DFT results

HfO2 (Pmn2_1, No. 31) by AM05 → theoretical bandgap 3.7 eV [experiment: HfO2 (phase not stated): band gap 5.68 eV]